First-principles data

GGA-PBEsol predicts that the Ca-Mg-Zn compound CaMg2Zn9 [C2/m] (remark: doubtful: it relaxed to a cell whose proportions differ from the given one's by over 8%) has an electronic density of states near the Fermi level (within about 0.4 eV) of 0.291 states/eV per atom. GGA-PBEsol gives Cd substituting for Hf in HfNi2Si2 [I4/mmm] (1 in 5) an electronic density of states near the Fermi level (within about 0.4 eV) of 0.519 states/eV per atom. GGA-PBEsol predicts that a neutral W-on-Mo antisite in TaVW4Mo2 [P-4m2] (32-atom cell) has an electronic density of states near the Fermi level (within about 0.4 eV) of 0.452 states/eV per atom. r²SCAN gives a neutral Sb vacancy (site 3 of 4) in In4AlPSb4 [R3m] (30-atom cell) an electronic density of states near the Fermi level (within about 0.4 eV) of 0.125 states/eV per atom. HSE predicts that hydrogen replacing oxygen (H(O)) (4-fold site) in lead oxide (PbO2) [Pnma] (1/16 substitution) has an electronic density of states near the Fermi level (within about 0.4 eV) of 0.058 states/eV per atom. AM05 gives lutetium copper oxide (LuCu2O4) [I41/a] an electronic density of states near the Fermi level (within about 0.4 eV) of 0.452 states/eV per atom, a degree of spin polarisation around E_F of 13.23 % and a maximum site-projected spin moment of 0.155 μB. GGA-PBEsol gives Zr3AlCN [P-3m1] an electronic density of states near the Fermi level (within about 0.4 eV) of 0.384 states/eV per atom. r²SCAN gives phosphorus replacing carbon (P(C)) in Mo3TaC2N2 [P-6m2] (1/8 substitution) an electronic density of states near the Fermi level (within about 0.4 eV) of 0.243 states/eV per atom.